orthorhombic Cd<sub>2</sub>HgTe<sub>3</sub> (Pmn2<sub>1</sub>), cell parameters taken from PbCd<sub>2</sub>Te<sub>3</sub>; GW (G0W0@r2SCAN); calculated energy gap 1.66 eV
BaSr2CaSe2S2 (P2/m); r2SCAN0; calculated energy gap 3.99 eV